{"formula": "FePt5", "sg": "#123", "xc": "MACE-MPA-0 (machine-learned potential)", "bulk modulus K [GPa]": 248}
{"formula": "zinc-blende MgSe", "case": "(001)-plane biaxial strain: +3%, cell clamped out of plane", "xc": "HSE06", "theoretical minimum vertical band gap [eV]": 3.309, "optical transition energy (median) [eV]": 7.116, "energy relative to the unstrained structure [meV atom⁻¹]": 14.46, "mean in-plane stress σ_∥ (positive = tensile) [GPa]": 2.832, "observed": "unstrained MgSe (zincblende, F-43m): band gap = 4.0 eV"}
{"formula": "C12H14N4O2", "sg": "P21/c", "case": "at 4.5 GPa", "xc": "HLE16", "remark": "doubtful", "directional harmonic mean hole mass ⟨1/m_h*⟩⁻¹ [m0]": 8.023}
{"formula": "ZnAl2GeO6", "sg": "P4/mmm", "xc": "r2SCAN", "mean atomic volume [Å^3/atom]": 10}
{"formula": "Co5Ni2", "sg": "#12", "xc": "WC", "electronic density of states near the Fermi level (within about 0.2 eV) [states/eV per atom]": 0.988, "near-E_F spin polarization [%]": -70.09, "maximum local spin moment [Bohr magnetons]": 1.630}
{"formula": "In2Al4N3P3", "sg": "#156", "xc": "N12", "electronic density of states near the Fermi level (within about 0.4 eV) [states/eV per atom]": 0.048}
{"formula": "BeSn2ZnTe4", "sg": "#12", "case": "-1% biaxial strain parallel to (001)", "xc": "PBEsol", "length of lattice vector a [angstrom]": 14.16, "unit-cell edge length b [angstrom]": 4.059, "c [angstrom]": 7.113, "theoretical density [g/cc]": 6.785, "average nearest-neighbor distance ⟨d_NN⟩ [angstrom]": 2.813, "shortest Be–neighbor distance in the first coordination shell [angstrom]": 2.700}
{"formula": "Co3GeSi", "sg": "#63", "case": "-1.6% biaxial strain parallel to (001)", "xc": "WC", "magnetic moment [μ_B/atom]": 0.2}
{"formula": "OsAlO4", "sg": "P21/c", "xc": "r2SCAN", "theoretical bandgap [eV]": 0.0}
{"formula": "Ag2CuAl3", "sg": "#123", "xc": "HSE06", "theoretical bandgap [eV]": 0.0}
{"formula": "NbMo2Pt2Ga6", "sg": "Cm", "xc": "PBEsol", "mean atomic volume [Å^3/atom]": 15}
{"formula": "NaLi3Ta4O12", "sg": "#204", "xc": "r2SCAN", "mean atomic volume [Å^3/atom]": 11}
{"formula": "PdNb2Se6", "sg": "C2/m", "case": "-1.5% biaxial strain in the (100) plane", "xc": "r2SCAN+D3(BJ)", "longest Se bond length in the first coordination shell [angstrom]": 2.730, "out-of-plane strain normal to (100) [%]": 1.013}
{"formula": "Ir2AlInO8", "sg": "#2", "xc": "r2SCAN", "length of lattice vector a [angstrom]": 4.599, "unit-cell edge length b [angstrom]": 5.477, "c [angstrom]": 5.524, "theoretical density [g/cc]": 8.354, "average nearest-neighbor distance ⟨d_NN⟩ [angstrom]": 1.922}
{"formula": "Ba4HgPb2", "sg": "#166", "xc": "LDA", "remark": "doubtful", "directional harmonic mean hole mass ⟨1/m_h*⟩⁻¹ [m0]": 0.120}
{"formula": "Ti2MnF9", "sg": "P-3m1", "xc": "LDA", "formation enthalpy [eV/atom]": -3.3}
{"formula": "Se", "sg": "#20", "case": "under uniaxial strain of -3% in the [010] direction, other dimensions fixed", "xc": "GW (G0W0 from r2SCAN)", "theoretical bandgap [eV]": 1.4, "observed": "unstrained Se (hexagonal, P3121): band gap = 1.74 eV (300 K)"}
{"formula": "Mg2LaTaO6", "sg": "R-3", "xc": "PBEsol", "remark": "doubtful", "directional harmonic mean hole mass ⟨1/m_h*⟩⁻¹ [m0]": 1.675}
{"formula": "Co2GaGe", "sg": "#225", "xc": "SCAN+rVV10", "electronic density of states near the Fermi level (within about 0.2 eV) [states/eV per atom]": 0.325, "mean Fermi speed [10⁵ m/s]": 6.205, "near-E_F spin polarization [%]": 18.18, "maximum local spin moment [Bohr magnetons]": 0.824}
{"formula": "Nb11Ta", "sg": "#65", "xc": "r2SCAN", "remark": "doubtful: the k-mesh, or the interpolation on it, may be too coarse", "length of lattice vector a [angstrom]": 4.676, "unit-cell edge length b [angstrom]": 14.02, "shortest Nb–neighbor distance in the first coordination shell [angstrom]": 2.843, "longest Nb bond length in the first coordination shell [angstrom]": 2.874}
{"formula": "VW2Se4Te2", "sg": "P3m1", "xc": "r2SCAN", "remark": "doubtful: it includes the strain energy of another functional's geometry", "formation enthalpy [eV/atom]": -0.5}
{"formula": "Pd6TlSb", "sg": "#123", "xc": "PET-OMAD-S (machine-learned potential)", "elastic stiffness coefficient c44 [GPa]": 62.25, "Poisson's ratio from the Hill-averaged bulk and shear moduli": 0.351, "longitudinal acoustic velocity (polycrystalline average) [km s⁻¹]": 4.302, "speed of sound (shear waves, polycrystal) [km s⁻¹]": 2.059, "elastic Debye temperature θ_D [K]": 274.1}
{"formula": "C28H16S2", "sg": "#14", "case": "under 6 GPa", "xc": "rVV10", "theoretical bandgap [eV]": 1.3}
{"formula": "Mo3Co3Pt2", "sg": "Pmm2", "xc": "AM05", "magnetic moment [μ_B/atom]": 0.6}